Calculated properties

compound & case & functional & remark & continuum solvation contribution to the Gibbs energy of activation at 25 °C [kJ mol⁻¹] & zero-point component ΔE_ZPE of the Gibbs activation energy at 25 °C [kJ mol⁻¹] & thermal contribution to the activation enthalpy (excluding zero-point energy) at 25 °C [kJ mol⁻¹] & −TΔS contribution to ΔG‡ at 25 °C [kJ mol⁻¹] \\
\hline
breaking of the gallium–oxygen bond by HCl in water in the Ga(OH)2(H2O)–OZn(OH)(H2O)2 cluster model of indium, gallium, zinc or tin oxide (for example IGZO or ITO) & route starting with metal binding of the new group, in 1 M pre-associated etchant with 3 extra explicit solvent waters & ωB97M-V/SMD//B3LYP-D4 & this method missed its lab check; the metal has fewer neighbors than in many solids, so may react far more easily than its film; the metal may hold too few waters; ωB97M-V's barriers on metals are below measured ones; forms with a further bridge, which can be much lower, were left out & -12.6 & -4.1 & -1.4 & 2.0 \\